Simulation summary

1. RhRuSnZn (F-43m): BEEF-vdW average DOS within approximately ±0.4 eV of the Fermi level 0.396 states/eV per atom
2. Al3RhTa2 (P6_3/mmc): HSEsol average DOS within approximately ±0.4 eV of the Fermi level 0.450 states/eV per atom
3. Cu4GaY (Cmmm), In_Ga, 1/6 substitution: HSE06 average DOS within approximately ±0.4 eV of the Fermi level 0.372 states/eV per atom
4. LaCuO3 (R-3c), Co substituting for Cu, 1 in 8: r2SCAN average DOS within approximately ±0.4 eV of the Fermi level 0.119 states/eV per atom, spin polarisation of the electronic states near the Fermi level -7.78 %, total spin moment m_s of the cell 1.996 μB, maximum site-projected spin moment 2.557 μB